Within r2SCAN+rVV10, C8H16CuN8Ni [P-1] is found to have an elastic constant (C11) of 26.6 GPa, an elastic constant (C12) of 10.5 GPa, an elastic constant (C13) of 14.5 GPa, an elastic constant (C22) of 16.5 GPa, an elastic constant (C23) of 10.2 GPa and an elastic constant (C33) of 27.9 GPa.
Within r²SCAN, Sc3CuC2 [P6_3/mmc] is found to have an elastic constant (C11) of 199 GPa, an elastic constant (C12) of 71.6 GPa, an elastic constant (C13) of 51.3 GPa, an elastic constant (C33) of 140 GPa and an elastic constant (C44) of 42.0 GPa.
Within r²SCAN, BaGeTeO6 [P-6c2] is found to have an elastic constant (C11) of 226 GPa, an elastic constant (C12) of 109 GPa, an elastic constant (C13) of 52.8 GPa, an elastic constant (C33) of 131 GPa and an elastic constant (C44) of 33.9 GPa.
Within r²SCAN, ZnAl4O7 [C2/c] is found to have an elastic constant (C11) of 213 GPa, an elastic constant (C12) of 79.5 GPa, an elastic constant (C13) of 120 GPa, an elastic constant (C22) of 210 GPa, an elastic constant (C23) of 150 GPa and an elastic constant (C33) of 234 GPa.